Simulation summary

A neutral Cu vacancy (14-fold site) in YCu6Ge2 (P4/mmm) (36-atom cell) was studied in r²SCAN+rVV10, where its D(E) averaged from about 0.4 eV below to about 0.4 eV above E_F equals 0.320 states/eV per atom.